1. AgO₂ (P4₂/mnm, #136): PBE shear modulus of elasticity 45 GPa, tensile modulus 122 GPa
2. Cd₄AuPd₃ (P4/mmm, #123): r2SCAN shear modulus of elasticity 22 GPa, tensile modulus 61 GPa
3. Zr₃Si₂OS₃ (P4/nmm, #129): PBE shear modulus of elasticity 87.9 GPa, tensile modulus 217 GPa
4. IrRuF₆ (R3̄, #148): r2SCAN shear modulus of elasticity 31 GPa, tensile modulus 79 GPa
5. molybdic anhydride (P1̄, #2): r²SCAN+rVV10 shear modulus of elasticity 43 GPa, tensile modulus 103 GPa
6. antiperovskite TlY₃C: r2SCAN shear modulus of elasticity 70.6 GPa, tensile modulus 165 GPa
7. MgLu₂Se₄ (Imma, #74): r²SCAN+rVV10 shear modulus of elasticity 36 GPa, tensile modulus 89 GPa
8. Ir₂EuGeAs (P4/nmm, #129): r2SCAN shear modulus of elasticity 63 GPa, tensile modulus 158 GPa
9. MnPbF₆ (R3̄m, #166): r2SCAN shear modulus of elasticity 24 GPa, tensile modulus 65 GPa
10. LiLuPb (F-43m): r2SCAN shear modulus of elasticity 35.4 GPa, tensile modulus 86 GPa
11. Ru₄NaKAs₄ (P4/mmm, #123): r2SCAN shear modulus of elasticity 36 GPa, tensile modulus 92 GPa
12. Ni3Cm4O9 (C2/m): r2SCAN shear modulus of elasticity 48 GPa, tensile modulus 129 GPa